First-principles data

Task: estimate the GGA-PBEsol result for Al2Co3Ga (space group I4/mmm) (ordered, space group I4/mmm, 56% unlike pairs).
Answer: atomic volume 11.3 Å3/atom